Computed values

N$_{4}$Ti$_{6}$Zn (space group R$\bar{3}$m); DFT-r2SCAN; bulk modulus: 191 GPa
Ag$_{8}$Al$_{7}$AsMg$_{16}$Te$_{32}$ (space group I$\bar{4}$2m); HSEsol; formation energy: -0.70 eV per atom
BHfN$_{4}$Ti$_{4}$ (space group I4/m); DFT-r2SCAN; calculated band gap: 0.00 eV
BRe$_{3}$ (space group C2/m), non-spin-polarized; DFT-r2SCAN; formation energy: -0.23 eV per atom